Calculated properties

crystal; space group; system; method; remark; result
full-Heusler Ni2HfSn; Fm-3m; r2SCAN structure; r2SCAN + SOC + Boltzmann transport with a constant mean free path; the same calculation in r2SCAN missed its lab check; ordinary RH at 295 K (low-field limit, negative if electron-like) 3.19 ×10⁻¹⁰ m³/C
orthorhombic Y4C5; Pbam, #55; r2SCAN-relaxed structure, c < a < b; r2SCAN + SOC + Boltzmann transport with a constant mean free path; the same calculation in r2SCAN missed its lab check; "low-field Hall coefficient R0 for H ∥ a at T = 295 K -2.31 ×10⁻¹⁰ m³/C; ordinary RH at 295 K (H ∥ b, low-field limit, negative if electron-like) -3.98 ×10⁻¹⁰ m³/C; ordinary weak-field Hall coefficient at 295 K with the field along the c axis (negative for electron-like carriers) 10.9 ×10⁻¹⁰ m³/C; 295 K ordinary Hall coeff. (low field, avg. over directions, − for electrons, + for holes) 1.54 ×10⁻¹⁰ m³/C"
tetragonal LaNiAsO; P4/nmm, #129; r2SCAN-optimized geometry; PBEsol + Boltzmann transport with a constant relaxation time; "the same calculation in r2SCAN missed its lab check on Hall coefficients for a constant mean free path; the mean Hall coefficient's sign depends on the scattering that is assumed; so anisotropic that a polycrystal's value can lie far from the mean; numerically unsure, as it hardly conducts in one direction"; "low-field Hall coefficient R0 for H ∥ a at T = 295 K -3.07 ×10⁻¹⁰ m³/C; ordinary weak-field Hall coefficient at 295 K with the field along the c axis (negative for electron-like carriers) -1.10 ×10⁻¹⁰ m³/C; 295 K ordinary Hall coeff. (low field, avg. over directions, − for electrons, + for holes) -2.41 ×10⁻¹⁰ m³/C"
Mo2As3; C2/m; r2SCAN structure, axes b < c < a; HSE06 + Boltzmann transport with a constant relaxation time; "the same calculation in r2SCAN missed its lab check on Hall coefficients for a constant mean free path; a component's sign depends on the scattering that is assumed; so anisotropic that a polycrystal's value can lie far from the mean"; 295 K ordinary Hall coeff. (low field, avg. over directions, − for electrons, + for holes) 11.7 ×10⁻¹⁰ m³/C
hexagonal Na2CdSn; P63/mmc, #194; r2SCAN-optimized geometry; r2SCAN + Boltzmann transport with a constant mean free path; "this method missed its lab check; its Fermi surface is small, so slight doping could change this greatly; the bands' parts of the mean Hall coefficient nearly cancel, so unequal scattering could change even its sign; so anisotropic that a polycrystal's value can lie far from the mean"; "low-field Hall coefficient R0 for H ∥ a at T = 295 K -294 ×10⁻¹⁰ m³/C; ordinary weak-field Hall coefficient at 295 K with the field along the c axis (negative for electron-like carriers) 330 ×10⁻¹⁰ m³/C; 295 K ordinary Hall coeff. (low field, avg. over directions, − for electrons, + for holes) -86.2 ×10⁻¹⁰ m³/C"
hexagonal LiZnGe; P-6m2, #187; r2SCAN-optimized geometry; r2SCAN + SOC + Boltzmann transport with a constant mean free path; "the same calculation in r2SCAN missed its lab check; so anisotropic that a polycrystal's value can lie far from the mean"; "low-field Hall coefficient R0 for H ∥ a at T = 295 K 10.7 ×10⁻¹⁰ m³/C; ordinary weak-field Hall coefficient at 295 K with the field along the c axis (negative for electron-like carriers) 4.98 ×10⁻¹⁰ m³/C; 295 K ordinary Hall coeff. (low field, avg. over directions, − for electrons, + for holes) 8.79 ×10⁻¹⁰ m³/C"
tetragonal Cu2As; P4/nmm, #129; r2SCAN-optimized geometry; r2SCAN + Boltzmann transport with a constant mean free path; this method missed its lab check; "low-field Hall coefficient R0 for H ∥ a at T = 295 K 0.264 ×10⁻¹⁰ m³/C; ordinary weak-field Hall coefficient at 295 K with the field along the c axis (negative for electron-like carriers) 1.67 ×10⁻¹⁰ m³/C; 295 K ordinary Hall coeff. (low field, avg. over directions, − for electrons, + for holes) 0.733 ×10⁻¹⁰ m³/C"
cubic Li3Tl; Fm-3m, #225; -; RPBE + Boltzmann transport with electron-phonon scattering; the same calculation in r2SCAN missed its lab check on Hall coefficients for a constant mean free path; "ordinary RH at 295 K (low-field limit, negative if electron-like) 1.86 ×10⁻¹⁰ m³/C; phonon-limited Hall mobility μH at 295 K 11 cm²/Vs"
MnP-type tungsten phosphide; Pnma, #62; r²SCAN meta-GGA geometry, axes labelled c, a, b from longest to shortest; PBEsol + Boltzmann transport with a constant mean free path; "the same calculation in r2SCAN missed its lab check; so anisotropic that a polycrystal's value can lie far from the mean"; "low-field Hall coefficient R0 for H ∥ a at T = 295 K -2.69 ×10⁻¹⁰ m³/C; ordinary RH at 295 K (H ∥ b, low-field limit, negative if electron-like) -6.91 ×10⁻¹⁰ m³/C; ordinary weak-field Hall coefficient at 295 K with the field along the c axis (negative for electron-like carriers) 2.48 ×10⁻¹⁰ m³/C; 295 K ordinary Hall coeff. (low field, avg. over directions, − for electrons, + for holes) -2.37 ×10⁻¹⁰ m³/C"
rhombohedral Rh3Pb2Se2; R-3m, #166; r2SCAN-optimized geometry; HSE06 + Boltzmann transport with a constant mean free path; "the same calculation in r2SCAN missed its lab check; the mean Hall coefficient's sign depends on the scattering that is assumed"; "low-field Hall coefficient R0 for H ∥ a at T = 295 K 5.30 ×10⁻¹⁰ m³/C; ordinary weak-field Hall coefficient at 295 K with the field along the c axis (negative for electron-like carriers) 3.04 ×10⁻¹⁰ m³/C; 295 K ordinary Hall coeff. (low field, avg. over directions, − for electrons, + for holes) 4.55 ×10⁻¹⁰ m³/C"
monoclinic Y5Ru2; C2/c, #15; r2SCAN-optimized geometry with lattice parameters b < c < a; HSE06 + Boltzmann transport with a constant relaxation time; the same calculation in r2SCAN missed its lab check on Hall coefficients for a constant mean free path; 295 K ordinary Hall coeff. (low field, avg. over directions, − for electrons, + for holes) -13.1 ×10⁻¹⁰ m³/C
monoclinic BaZn2; C2/c, #15; r2SCAN-optimized geometry, lattice parameters a > b > c; LAK + Boltzmann transport with a constant relaxation time; "the same calculation in r2SCAN missed its lab check on Hall coefficients for a constant mean free path; in the main functional it relaxed into a higher symmetry; the mean Hall coefficient's sign depends on the scattering that is assumed"; 295 K ordinary Hall coeff. (low field, avg. over directions, − for electrons, + for holes) 0.335 ×10⁻¹⁰ m³/C
cubic Ta3Sb; Pm-3n, #223; r2SCAN-optimized geometry; r2SCAN + SOC + Boltzmann transport with a constant relaxation time; the same calculation in r2SCAN missed its lab check on Hall coefficients for a constant mean free path; ordinary RH at 295 K (low-field limit, negative if electron-like) 13.0 ×10⁻¹⁰ m³/C
D024 TiPd3; P63/mmc; r2SCAN structure; r2SCAN + SOC + Boltzmann transport with a constant mean free path; the same calculation in r2SCAN missed its lab check; "low-field Hall coefficient R0 for H ∥ a at T = 295 K 1.83 ×10⁻¹⁰ m³/C; ordinary weak-field Hall coefficient at 295 K with the field along the c axis (negative for electron-like carriers) 16.8 ×10⁻¹⁰ m³/C; 295 K ordinary Hall coeff. (low field, avg. over directions, − for electrons, + for holes) 6.81 ×10⁻¹⁰ m³/C"
hexagonal BaSn5; P6/mmm, #191; r2SCAN-optimized geometry; LAK + Boltzmann transport with a constant mean free path; "the same calculation in r2SCAN missed its lab check; so anisotropic that a polycrystal's value can lie far from the mean"; "low-field Hall coefficient R0 for H ∥ a at T = 295 K 1.15 ×10⁻¹⁰ m³/C; ordinary weak-field Hall coefficient at 295 K with the field along the c axis (negative for electron-like carriers) -0.264 ×10⁻¹⁰ m³/C; 295 K ordinary Hall coeff. (low field, avg. over directions, − for electrons, + for holes) 0.676 ×10⁻¹⁰ m³/C"
trigonal IrGe4; P3121, #152; r2SCAN-optimized geometry; r2SCAN + Boltzmann transport with a constant relaxation time; "this method missed its lab check on Hall coefficients for a constant mean free path; so anisotropic that a polycrystal's value can lie far from the mean"; "low-field Hall coefficient R0 for H ∥ a at T = 295 K 11.6 ×10⁻¹⁰ m³/C; ordinary weak-field Hall coefficient at 295 K with the field along the c axis (negative for electron-like carriers) 38.2 ×10⁻¹⁰ m³/C; 295 K ordinary Hall coeff. (low field, avg. over directions, − for electrons, + for holes) 20.5 ×10⁻¹⁰ m³/C"
orthorhombic Y3Ge4; Cmcm, #63; structure optimized with r2SCAN, axes chosen so that c > b > a; PBEsol + Boltzmann transport with a constant mean free path; the same calculation in r2SCAN missed its lab check; "low-field Hall coefficient R0 for H ∥ a at T = 295 K 1.36 ×10⁻¹⁰ m³/C; ordinary RH at 295 K (H ∥ b, low-field limit, negative if electron-like) 11.1 ×10⁻¹⁰ m³/C; ordinary weak-field Hall coefficient at 295 K with the field along the c axis (negative for electron-like carriers) 6.24 ×10⁻¹⁰ m³/C; 295 K ordinary Hall coeff. (low field, avg. over directions, − for electrons, + for holes) 6.24 ×10⁻¹⁰ m³/C"
tetragonal LaOs4B4; P42/n, #86; r2SCAN-optimized geometry; HSE06 + Boltzmann transport with a constant relaxation time; the same calculation in r2SCAN missed its lab check on Hall coefficients for a constant mean free path; "low-field Hall coefficient R0 for H ∥ a at T = 295 K 5.44 ×10⁻¹⁰ m³/C; ordinary weak-field Hall coefficient at 295 K with the field along the c axis (negative for electron-like carriers) 4.82 ×10⁻¹⁰ m³/C; 295 K ordinary Hall coeff. (low field, avg. over directions, − for electrons, + for holes) 5.23 ×10⁻¹⁰ m³/C"
Hf2PdSb3; P-4m2; r2SCAN structure; r2SCAN + SOC + Boltzmann transport with a constant mean free path; "the same calculation in r2SCAN missed its lab check; so anisotropic that a polycrystal's value can lie far from the mean"; "low-field Hall coefficient R0 for H ∥ a at T = 295 K 7.09 ×10⁻¹⁰ m³/C; ordinary weak-field Hall coefficient at 295 K with the field along the c axis (negative for electron-like carriers) 0.272 ×10⁻¹⁰ m³/C; 295 K ordinary Hall coeff. (low field, avg. over directions, − for electrons, + for holes) 4.82 ×10⁻¹⁰ m³/C"
tetragonal Ti2ReB2; P4/mbm, #127; r2SCAN-optimized geometry; r2SCAN + SOC + Boltzmann transport with a constant relaxation time; "the same calculation in r2SCAN missed its lab check on Hall coefficients for a constant mean free path; a component's sign depends on the scattering that is assumed; so anisotropic that a polycrystal's value can lie far from the mean"; "low-field Hall coefficient R0 for H ∥ a at T = 295 K 1.24 ×10⁻¹⁰ m³/C; ordinary weak-field Hall coefficient at 295 K with the field along the c axis (negative for electron-like carriers) 1.68 ×10⁻¹⁰ m³/C; 295 K ordinary Hall coeff. (low field, avg. over directions, − for electrons, + for holes) 1.39 ×10⁻¹⁰ m³/C"
orthorhombic Li2BaSi; Pmmn, #59; DFT-r2SCAN optimised structure, a0 < c0 < b0; r2SCAN + Boltzmann transport with a constant relaxation time; "this method missed its lab check on Hall coefficients for a constant mean free path; its Fermi surface is small, so slight doping could change this greatly; the mean Hall coefficient's sign depends on the scattering that is assumed; so anisotropic that a polycrystal's value can lie far from the mean"; "low-field Hall coefficient R0 for H ∥ a at T = 295 K -114 ×10⁻¹⁰ m³/C; ordinary RH at 295 K (H ∥ b, low-field limit, negative if electron-like) -126 ×10⁻¹⁰ m³/C; ordinary weak-field Hall coefficient at 295 K with the field along the c axis (negative for electron-like carriers) 240 ×10⁻¹⁰ m³/C; 295 K ordinary Hall coeff. (low field, avg. over directions, − for electrons, + for holes) -0.153 ×10⁻¹⁰ m³/C"
AlB2-type titanium diboride; -; r2SCAN-optimized geometry; LAK + Boltzmann transport with a constant mean free path; the same calculation in r2SCAN missed its lab check; "low-field Hall coefficient R0 for H ∥ a at T = 295 K -20.8 ×10⁻¹⁰ m³/C; ordinary weak-field Hall coefficient at 295 K with the field along the c axis (negative for electron-like carriers) -13.6 ×10⁻¹⁰ m³/C; 295 K ordinary Hall coeff. (low field, avg. over directions, − for electrons, + for holes) -18.4 ×10⁻¹⁰ m³/C"
half-Heusler MgAuSn; -; r2SCAN-optimized geometry; r2SCAN + SOC + Boltzmann transport with a constant relaxation time; the same calculation in r2SCAN missed its lab check on Hall coefficients for a constant mean free path; ordinary RH at 295 K (low-field limit, negative if electron-like) 2.16 ×10⁻¹⁰ m³/C
NbNiGe; Pnma; r2SCAN structure, axes b < a < c; PBEsol + Boltzmann transport with a constant mean free path; "the same calculation in r2SCAN missed its lab check; so anisotropic that a polycrystal's value can lie far from the mean"; "low-field Hall coefficient R0 for H ∥ a at T = 295 K 1.10 ×10⁻¹⁰ m³/C; ordinary RH at 295 K (H ∥ b, low-field limit, negative if electron-like) 1.25 ×10⁻¹⁰ m³/C; ordinary weak-field Hall coefficient at 295 K with the field along the c axis (negative for electron-like carriers) -2.11 ×10⁻¹⁰ m³/C; 295 K ordinary Hall coeff. (low field, avg. over directions, − for electrons, + for holes) 0.081 ×10⁻¹⁰ m³/C"
orthorhombic RbHg2; Imma, #74; structure optimized with r2SCAN, axes chosen so that c > b > a; LAK + Boltzmann transport with a constant relaxation time; the same calculation in r2SCAN missed its lab check on Hall coefficients for a constant mean free path; "low-field Hall coefficient R0 for H ∥ a at T = 295 K -5.78 ×10⁻¹⁰ m³/C; ordinary RH at 295 K (H ∥ b, low-field limit, negative if electron-like) -8.10 ×10⁻¹⁰ m³/C; ordinary weak-field Hall coefficient at 295 K with the field along the c axis (negative for electron-like carriers) -3.83 ×10⁻¹⁰ m³/C; 295 K ordinary Hall coeff. (low field, avg. over directions, − for electrons, + for holes) -5.90 ×10⁻¹⁰ m³/C"
rhombohedral Ni3AuSi6; R-3m, #166; r2SCAN-optimized geometry; PBEsol + Boltzmann transport with a constant mean free path; "the same calculation in r2SCAN missed its lab check; so anisotropic that a polycrystal's value can lie far from the mean"; "low-field Hall coefficient R0 for H ∥ a at T = 295 K 1.10 ×10⁻¹⁰ m³/C; ordinary weak-field Hall coefficient at 295 K with the field along the c axis (negative for electron-like carriers) 1.99 ×10⁻¹⁰ m³/C; 295 K ordinary Hall coeff. (low field, avg. over directions, − for electrons, + for holes) 1.40 ×10⁻¹⁰ m³/C"
Hf3Cu4Si2; P-62m; r2SCAN structure; PBEsol + Boltzmann transport with a constant mean free path; "the same calculation in r2SCAN missed its lab check; the mean Hall coefficient's sign depends on the scattering that is assumed"; "low-field Hall coefficient R0 for H ∥ a at T = 295 K -6.82 ×10⁻¹⁰ m³/C; ordinary weak-field Hall coefficient at 295 K with the field along the c axis (negative for electron-like carriers) 4.77 ×10⁻¹⁰ m³/C; 295 K ordinary Hall coeff. (low field, avg. over directions, − for electrons, + for holes) -2.95 ×10⁻¹⁰ m³/C"
Ba2Cu3P4; Ibam; r2SCAN structure, axes c < a < b; LAK + Boltzmann transport with a constant mean free path; the same calculation in r2SCAN missed its lab check; "low-field Hall coefficient R0 for H ∥ a at T = 295 K 8.74 ×10⁻¹⁰ m³/C; ordinary RH at 295 K (H ∥ b, low-field limit, negative if electron-like) 9.97 ×10⁻¹⁰ m³/C; ordinary weak-field Hall coefficient at 295 K with the field along the c axis (negative for electron-like carriers) 11.4 ×10⁻¹⁰ m³/C; 295 K ordinary Hall coeff. (low field, avg. over directions, − for electrons, + for holes) 10.0 ×10⁻¹⁰ m³/C"
tetragonal TlCu6S4; I4/mmm, #139; r2SCAN-optimized geometry; r2SCAN + Boltzmann transport with a constant relaxation time; "this method missed its lab check on Hall coefficients for a constant mean free path; so anisotropic that a polycrystal's value can lie far from the mean"; "low-field Hall coefficient R0 for H ∥ a at T = 295 K 2.77 ×10⁻¹⁰ m³/C; ordinary weak-field Hall coefficient at 295 K with the field along the c axis (negative for electron-like carriers) 4.99 ×10⁻¹⁰ m³/C; 295 K ordinary Hall coeff. (low field, avg. over directions, − for electrons, + for holes) 3.51 ×10⁻¹⁰ m³/C"
monoclinic YNi2B2; C2/c, #15; r2SCAN-optimized geometry with lattice parameters b < c < a; PBEsol + Boltzmann transport with a constant mean free path; "the same calculation in r2SCAN missed its lab check; so anisotropic that a polycrystal's value can lie far from the mean"; 295 K ordinary Hall coeff. (low field, avg. over directions, − for electrons, + for holes) 0.503 ×10⁻¹⁰ m³/C
orthorhombic ZrPdSb; Pnma, #62; r²SCAN meta-GGA geometry, axes labelled c, a, b from longest to shortest; r2SCAN + Boltzmann transport with a constant mean free path; this method missed its lab check; "low-field Hall coefficient R0 for H ∥ a at T = 295 K 11.5 ×10⁻¹⁰ m³/C; ordinary RH at 295 K (H ∥ b, low-field limit, negative if electron-like) 5.14 ×10⁻¹⁰ m³/C; ordinary weak-field Hall coefficient at 295 K with the field along the c axis (negative for electron-like carriers) 6.70 ×10⁻¹⁰ m³/C; 295 K ordinary Hall coeff. (low field, avg. over directions, − for electrons, + for holes) 7.76 ×10⁻¹⁰ m³/C"
hexagonal SnTa3S6; P63/mcm, #193; r2SCAN-optimized geometry; LAK + Boltzmann transport with a constant relaxation time; "the same calculation in r2SCAN missed its lab check on Hall coefficients for a constant mean free path; so anisotropic that a polycrystal's value can lie far from the mean"; "low-field Hall coefficient R0 for H ∥ a at T = 295 K 6.21 ×10⁻¹⁰ m³/C; ordinary weak-field Hall coefficient at 295 K with the field along the c axis (negative for electron-like carriers) 14.4 ×10⁻¹⁰ m³/C; 295 K ordinary Hall coeff. (low field, avg. over directions, − for electrons, + for holes) 8.95 ×10⁻¹⁰ m³/C"